DFT results

Compound & Space group & Method & Mean Bader basin volume (Ti) [Å³] & Mean Bader basin volume (Pd) [Å³] & Mean Bader basin volume (Zn) [Å³] \\
\hline
tetragonal TiPdZn$_6$ & P4/mmm, no. 123 & r2SCAN meta-GGA & 11.1 & 17.8 & 14.1 \\